r2SCAN predicts that triclinic Hf7AsO16 (#1) has a formation energy of -3.44 eV/atom.
r2SCAN gives LuAl(BO3)2 (R-3) a formation energy of -3.14 eV/atom.
r²SCAN+D4 predicts that SbTe2 (C2/m) has a mean surface energy of the equilibrium shape of 0.26 J/m², a share of the equilibrium shape on its main form of face of 23 %, a flatness of the equilibrium shape of 1.23, an elongation of the equilibrium shape of 1.06, a sphericity of the equilibrium shape of 0.93 and a formation energy of a 5 nm particle of 0.017 eV per atom.
HSE06 predicts that monoclinic BiTeOF7 (#9) has a formation energy of -2.03 eV/atom.